Computed values

compound; system; theory; remark; result
a free-standing (100) film of 6 cation layers cut from polar orthorhombic (Pca21) Hf0.5Zr0.5O2; polar axis c, Hf and Zr in alternate planes, with 1 × (3 O replaced by 2 N) on each face per 26 Å² cell; r2SCAN+rVV10; "the same calculation in HSE06 missed its lab check; the k-mesh can miss a band edge"; "ionisation energy (from the bulk band edge, polarization's positive face) 7.91 eV; ionisation energy (from the bulk band edge, polarization's negative face) 8.17 eV"
unsupported (100) thin film of fluorite-structured CeO2 (Fm-3m) with 3 cation layers; clean surface; one-shot HSE06 on r2SCAN+rVV10 orbitals and geometries; "not checked against measurements; the k-mesh can miss a band edge"; ionisation energy (mean of both faces) 7.66 eV
a free-standing (111) film of 2 cation layers cut from monoclinic (P21/c) ZrO2; with 4 × (O replaced by 2 F) on each face per 49 Å² cell; HSE06 on r2SCAN+rVV10 geometries; "not checked against measurements; the k-mesh can miss a band edge"; "ionisation energy (mean of both faces) 11.09 eV; electron affinity (mean of both faces) 4.95 eV; calculated band gap (counting any surface states) 6.14 eV"
a free-standing (111) film of 5 cation layers cut from polar orthorhombic (Pca21) HfO2; polar axis c, 1×2 cell, with 1 × (F⁻ added on the positive face and O replaced by F on the negative face) per 90 Å² cell; r2SCAN+rVV10; "the same calculation in HSE06 missed its lab check; the k-mesh can miss a band edge"; "ionisation energy (from the bulk band edge, polarization's positive face) 7.22 eV; ionisation energy (from the bulk band edge, polarization's negative face) 7.93 eV"
free-standing (0001) film of 5 cation layers cut from layered hexagonal (P63/mmc) GaN; hkl relative to a 3.3 Å × 3.3 Å × 4.7 Å cell, unpassivated; HSE06 on r2SCAN+rVV10 geometries; "this method missed its lab check; the k-mesh can miss a band edge"; ionisation energy (from the bulk band edge, mean of both faces) 5.30 eV
a free-standing (101) film of 3 cation layers cut from rutile (P42/mnm) GeO2; bare; r2SCAN+rVV10; "not checked against measurements; it may have no barrier to the lower form; only metastable; the k-mesh can miss a band edge"; "ionisation energy (mean of both faces) 7.68 eV; electron affinity (mean of both faces) 5.30 eV; calculated band gap (counting any surface states) 2.38 eV"
polar o-phase (Pca21) HfO2 (001) film with 6 layers of metal ions and vacuum on both sides; polar axis c, 1×2 cell, with 2 × (OH⁻ added on the positive face and H⁺ added on the negative face), doped with 1 Al for Hf and 1 interstitial H per 52 Å² cell, dopants in the middle layers; r2SCAN+rVV10; "not checked against measurements; sensitive to the arrangement of H; the k-mesh can miss a band edge"; "ionisation energy (polarization's positive face) 6.96 eV; ionisation energy (polarization's negative face) 5.80 eV; electron affinity (polarization's positive face) 2.81 eV; electron affinity (polarization's negative face) 1.64 eV; calculated band gap (counting any surface states) 4.16 eV"
a free-standing (100) film of 3 cation layers cut from β (C2/m) Ga2O3; indexed on a 12.2 × 3.0 × 5.8 Å cell, bare; one-shot HSE06 on r2SCAN+rVV10 orbitals and geometries; "not checked against measurements; the k-mesh can miss a band edge"; "ionisation energy (face with the higher vacuum level) 9.12 eV; ionisation energy (face with the lower vacuum level) 7.07 eV; electron affinity (face with the higher vacuum level) 6.08 eV; electron affinity (face with the lower vacuum level) 4.03 eV; calculated band gap (counting any surface states) 3.04 eV"